{"compound": "gas-phase dissociation ZnCl(OPh)⁻ → ZnCl⁻ + OPh", "method": "ωB97M-V//ωB97X-D3(BJ)", "remark": "not checked against measurements", "dissociation energy at 0 K [eV]": 1.90}
{"compound": "α-cristobalite SiO2(101) with 4.9 Q³ silanols/nm²", "system": "C atom (in C3H10NOSi; bonded to 3 H and Si) of the adsorbed product of the step O-SiMe2(NMe2)* + H2O → O-SiMe(NMe2)(OH)* + CH4 (earlier: SiMe2(NMe2)2 binds at O-H and loses NMe2 as HNMe2), surface concentration Γ = 0.61 nm⁻²", "method": "r²SCAN on r²SCAN+rVV10 geometries", "remark": "the product may have lower forms", "Bader charge of C (ground state) [e]": -0.77, "Bader charge of C (with the core hole, counting its charge) [e]": -1.40, "adsorbate's gain of Bader electrons with the core hole (which overstates the charge transfer)": 0.08}